First-principles data

We ran GIPAW in r2SCAN-L, on the structure from r2SCAN on monoclinic Bi2(SeO3)2(SeO4) [C2/c] (element: Se) and found that its largest span of ⁷⁷Se's shielding is 302 ppm.